Simulation summary

| crystal | symmetry | case | experiment | method | remark | result |
|---|---|---|---|---|---|---|
| Hf2NiS | P6_3/mmc | - | - | r2SCAN | - | volume 17.6 A^3/atom |
| MnO(OH) | P1 | - | - | r2SCAN+U | - | magnetization M 0.00 μB per atom |
| Sr3Al2P4 | C2/c | - | - | r2SCAN+rVV10 | - | enthalpy of formation -1.19 eV/atom |
| Ho2LuScS6 | R3 | - | - | r2SCAN+rVV10 | - | density ρ 5.09 g/cm^3 |
| Hf5VTe2 | I4/mcm | - | - | r2SCAN+rVV10 | - | magnetization M 0.00 μB per atom |
| Li3Y2As2P | R3m | - | - | r2SCAN+rVV10 | - | volume 18.6 A^3/atom |
| Cs2PbSe2 | C2/c | - | - | PBE | - | volume 45.0 A^3/atom |
| LaIr2B2 | Fddd | - | - | PBE | - | shear modulus 54 GPa; Young modulus 148 GPa |
| LiMnVF6 | P42nm | - | - | r2SCAN+rVV10 | - | calculated Eg^dir 1.07 eV |
| FeScSbO6 | P312 | - | - | PBE | - | largest local moment 1.54 μ_B; magnetization 0.23 T; Fermi-level spin polarization magnitude 100 %; magnetic energy difference ΔE = E_other − EFM (lowest-energy other order) 2.2 meV per magnetic atom |
| SrIn2Te2Cl2 | P3m1 | - | - | HSE06 | - | calculated Eg 1.91 eV |
| CsHgI3 | P4_332 | - | - | PBE | - | density ρ 2.25 g/cm^3; formation energy ΔEcp relative to the most competing phases 35 meV atom⁻¹; atomization energy per atom 1.78 eV/atom |
| Zr9Ni2P4 | P4/mbm | - | - | r2SCAN | - | calculated Eg 0.00 eV |
| Mn3Nb6O11 | P-3m1 | - | - | r2SCAN | - | magnetization M 0.00 μB per atom |
| CsAuTiTeSe2 | Cmcm | - | - | r2SCAN+rVV10 | - | enthalpy of formation -0.90 eV/atom |
| CoB2O4 | I-4 | transition: Néel | - | r2SCAN+U fit to orders | - | θCW (fit to energies of magnetic configurations) -19 K |
| SrI2 | Pnma | - | - | HSE06 | - | calculated Eg 4.53 eV |
| Ca2ZnSi3 | P6/mmm | - | - | r2SCAN | - | magnetization M 0.00 μB per atom |
| Sr2MgMnO5 | Amm2 | - | - | r2SCAN+U | - | calculated Eg^dir 2.47 eV |
| Sr2TbRuO6 | P21/c | - | - | r2SCAN | 4f moments left out | magnetization M 0.00 μB per atom |
| cubic perovskite CsMgF3 | - | - | - | r2SCAN | - | density ρ 4.84 g/cm^3; formation energy ΔEcp relative to the most competing phases 54 meV atom⁻¹; atomization energy per atom 4.45 eV/atom |
| NaSrFeIrO6 | R3 | - | - | r2SCAN+U | - | density ρ 5.81 g/cm^3; formation energy ΔEcp relative to the most competing phases 48 meV atom⁻¹ |
| LiCoCrO4 | P4_1 | - | - | r2SCAN | - | density ρ 4.65 g/cm^3; atomization energy per atom 4.94 eV/atom; electronic DOS g(EF) 0.201 per eV per atom |
| VOBr | Pmmn | - | - | r2SCAN+rVV10 | - | shear modulus 27 GPa; Young modulus 68 GPa |
| CaAuSi | P-6m2 | - | - | r2SCAN | - | density ρ 6.89 g/cm^3; formation energy ΔEcp relative to the most competing phases 23 meV atom⁻¹; atomization energy per atom 4.10 eV/atom; electronic DOS g(EF) 0.36 per eV per atom |
| CsZnSb | P-6m2 | - | - | r2SCAN+rVV10 | - | shear modulus 19 GPa; Young modulus 47 GPa |
| ZrTiCo2 | Fm-3m | spin-paired calculation | - | r2SCAN | - | shear modulus 18 GPa; Young modulus 53 GPa |
| GaCrS3 | C2/m | - | - | PBE | - | volume 19.0 A^3/atom |
| Ba2PBr | R-3m | gap: G0W0, wavelength: 450, thickness: 500 | - | r2SCAN+rVV10 with independent particles and G0W0's gap, at long wavelengths | - | static refractive index in the independent-particle approximation 2.24; zero-frequency birefringence at the independent-particle level 0.019 |
| α-CrF4 | - | - | CrF4 (amorphous): density 2.89 g/cm³ | r2SCAN | - | density ρ 3.33 g/cm^3; atomization energy per atom 4.10 eV/atom |
| Na2CrO4 | Fd-3m | compare: structure | - | RPBE against the same structure | - | ΔE (RPBE) relative to the lower-lying structure in the trial report 65 meV atom⁻¹ |
| BaLaON | P2_1/c | - | - | PBE | - | volume 20.2 A^3/atom |